First-principles data

- CrTiF₆ in P1̄: r2SCAN+U nearest neighbours (Cr–F) 1.91 Å, nearest neighbours (Ti–F) 1.97 Å
- Ba₂NiRhGa₆ in R3̄m: r2SCAN meta-GGA states at the Fermi level per eV per atom of its element (Ba 5d) 0.25, states at the Fermi level per eV per atom of its element (Ni 3d) 0.34, states at the Fermi level per eV per atom of its element (Rh 4d) 0.54, states at the Fermi level per eV per atom of its element (Ga 4s) 0.039, states at the Fermi level per eV per atom of its element (Ga 4p) 0.31
- C₁₀H₈Cl₃NOS in P1̄: r2SCAN+rVV10 shifted to the HSE06 gap refractive index at 589 nm (at 31° from c) 1.65, refractive index at 589 nm (at 5° from a) 1.87, refractive index at 589 nm (at 45° from b) 1.91
- Ba₂PtSi₃ in Fmmm: r2SCAN meta-GGA energy of formation -0.8 eV per atom